| compound | case | method | remark | area-normalised count of contacts from film potassium to electrode molybdenum [per nm²] | d_min(K_film–Mo_electrode) [Å] | average K(film)–Mo(electrode) contact distance [Å] | area-normalised count of contacts from film potassium to electrode strontium [per nm²] | d_min(K_film–Sr_electrode) [Å] | average K(film)–Sr(electrode) contact distance [Å] |
|---|---|---|---|---|---|---|---|---|---|
| a shorted capacitor of tetragonal (P4mm) KNbO3 (001) between MoO2-ended SrMoO3(001) electrodes | 17 cation planes thick, ending in KO, cubic perovskite SrMoO3 strained to fit the film, abrupt single-domain model, at the interface that the polarization points toward | r2SCAN+rVV10 | not checked against measurements | 25.4 | 3.43 | 3.43 | 6.3 | 3.88 | 3.88 |